First-principles data

We ran vdW-DF2 on As substituting for S in GaSF (Pnnm) (1 in 8) (remark: doubtful: the cell isn't fully relaxed) and found that its net spin moment of the cell is 1 μB and its largest spin moment on one atom is 0.596 μB.
When the Sn_V defect in monoclinic V2Co2MgO8 (C2/m, No. 12) (1 in 4) is calculated with DFT-r2SCAN, the net spin moment of the cell is 13 μB and the largest spin moment on one atom is 2.801 μB.
When the P_Se defect (6-fold site) in orthorhombic AuYSrSe3 (Cmcm, No. 63) (1 in 18) is calculated with DFT-r2SCAN (remark: doubtful), the net spin moment of the cell is 0.000 μB and the largest spin moment on one atom is 0.000 μB.
We ran DFT-PBEsol on a neutral In vacancy (3-fold site) in InAlO3 (R3) (40-atom cell) and found that its net spin moment of the cell is 3 μB and its largest spin moment on one atom is 0.462 μB.
When the C_N defect (site 1 of 4) in monoclinic TaBa2N3 (C2/c, No. 15) (1 in 12) is calculated with DFT (LDA), the net spin moment of the cell is 1.002 μB and the largest spin moment on one atom is 0.214 μB.
We ran DFT (LDA) on the V_Ga^0 defect (site 2 of 4) in orthorhombic ordered GaSe0.75S0.25 (Pmc2_1, No. 26) (32-atom cell) (remark: doubtful: the moment doesn't fit the electron count, so bands are partly filled on this k-mesh) and found that its net spin moment of the cell is 0.595 μB and its largest spin moment on one atom is 0.194 μB.
We ran DFT-r2SCAN on the Sn_Ni defect in L12 Ni3Mn (1 in 24) (remark: doubtful) and found that its net spin moment of the cell is 43.31 μB.
When the Hf_Mo defect in wolframite-type MoMgO4 (1 in 4) is calculated with r2SCAN+rVV10, the net spin moment of the cell is 2 μB and the largest spin moment on one atom is 0.711 μB.